Computed values

YCd2 in P6/mmm
functional: GGA-PBEsol
lowest optical phonon at the zone centre (negative if imaginary): 70.19 cm⁻¹